First-principles data

crystal & symmetry & system & theory & surface energy γ [J m⁻²] \\
\hline
Mg3HgS4 & P-43m & (100) surface & r2SCAN & 0.68 \\